First-principles data

We ran B2GP-PLYP-D3(BJ)//ωB97X-D3(BJ) on gas-phase MoF$_5$⁺ production via e⁻ + MoF$_5$(OH) → MoF$_5$⁺ + OH + 2e⁻ (remark: not checked against measurements) and found that its reaction threshold energy from thermochemistry at 0 K is 12.91 eV.

We ran harmonic transition-state theory on optB88-vdW//rev-vdW-DF2 on the carbon-depositing step CHC* → CH* + C* on the (111) face of nickel (remark: the same calculation in rev-vdW-DF2 missed its lab check on barriers) and found that its log10 of the forward rate constant in s⁻¹ at 200 °C is -0.7, its log10 of the forward rate constant in s⁻¹ at 300 °C is 1.6, its log10 of the forward rate constant in s⁻¹ at 400 °C is 3.3 and its log10 of the reverse rate constant in s⁻¹ at 300 °C, per site at unit coverages is 5.4.

When a free-standing (101) film of 6 cation layers cut from polar orthorhombic (Pca21) HfO2 (polar axis c, with 1 × (OH⁻ added on the positive face and H⁺ added on the negative face) per 36 Å² cell) is calculated with r²SCAN+rVV10 (remark: not checked against measurements), the average cation Bader charge in cation layer 1 (counted from the positive polar surface) is 2.60 e, the average cation Bader charge in cation layer 2 (counted from the positive polar surface) is 2.65 e, the average cation Bader charge in cation layer 3 (counted from the positive polar surface) is 2.67 e, the average cation Bader charge in cation layer 4 (counted from the positive polar surface) is 2.66 e, the average cation Bader charge in cation layer 5 (counted from the positive polar surface) is 2.66 e and the average cation Bader charge in cation layer 6 (counted from the positive polar surface) is 2.60 e.

When an In atom (neighbours O at 2.09, 2.12, 2.16, 2.23 and 2.24 Å; nearest metal Ga at 3.16 Å; 4.3 Å from the defect) at an O vacancy (charge +1; the missing O was bonded to 1 In and 2 Ga; nearest metals Ga at 1.8 Å, Ga at 2.1 Å, In at 2.3 Å, In at 3.1 Å and In at 3.5 Å) in amorphous In-Ga-O with In:Ga = 2:1 is calculated with r2SCAN (remark: not checked against measurements; a learned potential made the glass; it may ionize in a larger cell; this method's Ga and In couplings were 30 to 70% too small in two measured radicals; the isotropic part lacks core polarization; this form is never the stable one in HSE06), the Fermi contact term for ¹¹⁵In is 108 MHz, the principal ¹¹⁵In hyperfine coupling constant of least magnitude is 107 MHz, the intermediate-magnitude principal value of the ¹¹⁵In hyperfine tensor is 108 MHz and the ¹¹⁵In hyperfine coupling tensor principal component (largest in magnitude) is 110 MHz.